optB88-vdW//rev-vdW-DF2 gives CH₃CH(CH₃)OH* on C₆H₆-precovered Mo(110), 1.7 C₆H₆ nm⁻² (1.75 nm² cell) (remark: the same calculation in rev-vdW-DF2 missed its lab check on clean surfaces; the clean surface's cell may differ in width) a change in E_ads with respect to the pristine surface (positive = less strongly bound) of 0.16 eV.

optB88-vdW//rev-vdW-DF2 gives HCHO* on hfac-precovered Ru(0001) (1.3 hfac/nm²) (1.59 nm² cell, hfac: hexafluoroacetylacetonate) (remark: the same calculation in rev-vdW-DF2 missed its lab check on clean surfaces; the clean surface's cell may differ in width) a change in E_ads with respect to the pristine surface (positive = less strongly bound) of -0.07 eV.